AuPd6Ba2P in C2/m, No. 12 by r²SCAN -> Au NQCC (absolute value) 635 MHz, highest-frequency Au NQR line 320 MHz
Mn2PdPt5 in Pbam by r²SCAN -> Pd NQCC (absolute value) 17.8 MHz, highest-frequency Pd NQR line 5.09 MHz
PtIrMo in Imm2, No. 44 by r²SCAN -> Ir NQCC (absolute value) 132 MHz, highest-frequency Ir NQR line 67.2 MHz, principal EFG component Vzz at the Pt site -6.26 ×10²¹ V/m², EFG asymmetry parameter η at the Pt site 0.68
IrCaAsO6 in P-31c, No. 163 by r²SCAN -> Ir NQCC (absolute value) 446 MHz, highest-frequency Ir NQR line 223 MHz
ordered Ba0.5Ca0.5IrSi in P4mm, No. 99 by r2SCAN+rVV10 -> Ca NQCC (absolute value) 0.849 MHz, highest-frequency Ca NQR line 0.182 MHz, principal EFG component Vzz at the Ir site 10.0 ×10²¹ V/m², EFG asymmetry parameter η at the Ir site 0.32, Ir NQCC (absolute value) 197 MHz, highest-frequency Ir NQR line 100 MHz
NbIrZnO6 in P42nm, No. 102 by r²SCAN -> Ir NQCC (absolute value) 419 MHz, highest-frequency Ir NQR line 210 MHz
NbIrZn2 in Pmmn by r²SCAN -> Ir NQCC (absolute value) 364 MHz, highest-frequency Ir NQR line 185 MHz
AuCu2Pd in Pmmn, No. 59 by r²SCAN -> Au NQCC (absolute value) 67.5 MHz, highest-frequency Au NQR line 34.0 MHz
PtRuTa2 in I4/mmm, No. 139 by r²SCAN -> Ru NQCC (absolute value) 7.43 MHz, highest-frequency Ru NQR line 2.23 MHz, principal EFG component Vzz at the Pt site 6.03 ×10²¹ V/m², EFG asymmetry parameter η at the Pt site 0.00
MgIr2Al2 in P4/mbm by r²SCAN -> Ir NQCC (absolute value) 651 MHz, highest-frequency Ir NQR line 327 MHz
IrCo in C2/m, No. 12 by r²SCAN -> Ir NQCC (absolute value) 129 MHz, highest-frequency Ir NQR line 67.3 MHz
Al3AuPd4La2 in P-4m2, No. 115 by r²SCAN -> Au NQCC (absolute value) 85.6 MHz, highest-frequency Au NQR line 42.8 MHz
IrFePb2O8 in Cmmm, No. 65 by r²SCAN -> Ir NQCC (absolute value) 402 MHz, highest-frequency Ir NQR line 205 MHz
Zn3Au2Ni2 in C2/m, No. 12 by r²SCAN -> Au NQCC (absolute value) 115 MHz, highest-frequency Au NQR line 57.6 MHz
SnAuNb2 in I4/mmm, No. 139 by r²SCAN -> Au NQCC (absolute value) 302 MHz, highest-frequency Au NQR line 151 MHz
MgIrGe in Pnma by r²SCAN -> Ir NQCC (absolute value) 153 MHz, highest-frequency Ir NQR line 81.7 MHz
La2OsO5 in I4/m by r²SCAN -> Os NQCC (absolute value) 1579 MHz, highest-frequency Os NQR line 789 MHz
BiAuBa in P63/mmc, No. 194 by r2SCAN+rVV10 -> Au NQCC (absolute value) 436 MHz, highest-frequency Au NQR line 218 MHz
La2RuIrIn4 in Amm2 by r²SCAN -> Ir NQCC (absolute value) 761 MHz, highest-frequency Ir NQR line 381 MHz
AuNaBr4 in P21/c, No. 14 by r2SCAN+rVV10 -> Au NQCC (absolute value) 9.93 MHz, highest-frequency Au NQR line 5.52 MHz
Zr3Mn2Au in P4/mmm by r²SCAN -> Au NQCC (absolute value) 307 MHz, highest-frequency Au NQR line 154 MHz
Au2Pd8Cr in C2/m, No. 12 by r²SCAN -> Au NQCC (absolute value) 13.4 MHz, highest-frequency Au NQR line 7.06 MHz
SrAg2Au in R3m by r²SCAN -> Au NQCC (absolute value) 287 MHz, highest-frequency Au NQR line 144 MHz
Hg2CaBr6 in C2/c, No. 15 by r2SCAN+rVV10 -> Hg NQCC (absolute value) 163 MHz, highest-frequency Hg NQR line 83.4 MHz
GaIn2Ba5 in Pbam, No. 55 by r²SCAN -> Ga NQCC (absolute value) 16.6 MHz, highest-frequency Ga NQR line 8.86 MHz
TiIr4Al3 in I4/mmm by r²SCAN -> Ir NQCC (absolute value) 229 MHz, highest-frequency Ir NQR line 115 MHz
Li4GeIrO6 in C2 by r²SCAN -> Ir NQCC (absolute value) 598 MHz, highest-frequency Ir NQR line 303 MHz
IrNiSi in Pnma, No. 62 by r²SCAN -> Ir NQCC (absolute value) 194 MHz, highest-frequency Ir NQR line 97.2 MHz
Zn11AuMg in C2/m, No. 12 by r²SCAN -> Au NQCC (absolute value) 102 MHz, highest-frequency Au NQR line 52.3 MHz
IrCoCa2N2 in Pmmm, No. 47 by r²SCAN -> Co NQCC (absolute value) 13.0 MHz, principal EFG component Vzz at the Ir site -57.9 ×10²¹ V/m², EFG asymmetry parameter η at the Ir site 0.03, Ir NQCC (absolute value) 1142 MHz, highest-frequency Ir NQR line 571 MHz
HfPd12Au6 in R-3 by r²SCAN -> Au NQCC (absolute value) 21.1 MHz, highest-frequency Au NQR line 11.9 MHz
PtIrNi2 in P4/mmm, No. 123 by r²SCAN -> Ir NQCC (absolute value) 151 MHz, highest-frequency Ir NQR line 75.4 MHz, principal EFG component Vzz at the Pt site 6.77 ×10²¹ V/m², EFG asymmetry parameter η at the Pt site 0.00